Simulation summary

Ga (space group R-3m), at 1 GPa by PET-OMat-S (machine-learned potential) -> min. optical phonon freq. at Γ (imag. as negative) 53.85 1/cm
GaInLi2Ag4 (space group Cmmm), on the lattice of Ag4Zn2InGa by DFT-PBEsol -> min. optical phonon freq. at Γ (imag. as negative) 51.71 1/cm
Sr2SiF8 (space group C2/m) by DFT-HSE06 -> min. optical phonon freq. at Γ (imag. as negative) 81.75 1/cm
ordered In0.75Ga0.25P (space group Pm) by PET-MAD-S 1.6+D3(BJ) (machine-learned potential) -> min. optical phonon freq. at Γ (imag. as negative) 54.51 1/cm
LiAgNaSb (space group P6_3mc), -1% biaxial strain in the (0001) plane by PET-OMat-S (machine-learned potential) -> min. optical phonon freq. at Γ (imag. as negative) 41.20 1/cm
V5Ge (space group Cmmm), at 5 GPa by DFT-HSE06 -> min. optical phonon freq. at Γ (imag. as negative) 143.5 1/cm
BaZrSe3 (space group Cmmm), on the lattice of BaZrS3 by DFT-r2SCAN -> min. optical phonon freq. at Γ (imag. as negative) -29.42 1/cm
MnZrSr2O6 (space group Fm-3m) by DFT-PBEsol (remark: not the ground state) -> min. optical phonon freq. at Γ (imag. as negative) -99.20 1/cm
Al4FeCr3 (space group P4/mmm) by DFT-r2SCAN (remark: not the ground state) -> min. optical phonon freq. at Γ (imag. as negative) 119.3 1/cm
Ta5Pd (space group P4/mmm) by DFT-PBEsol -> min. optical phonon freq. at Γ (imag. as negative) 72.39 1/cm
ThCaF6 (space group Fm-3m) by DFT-r2SCAN -> min. optical phonon freq. at Γ (imag. as negative) 19.37 1/cm, mean high-frequency relative permittivity 1.847, long-wavelength refractive index n∞ averaged over polarisation directions 1.359, birefringence (ne − no) 0.000
TlCl2Br (space group Cm), at 3 GPa by rVV10 -> min. optical phonon freq. at Γ (imag. as negative) 31.55 1/cm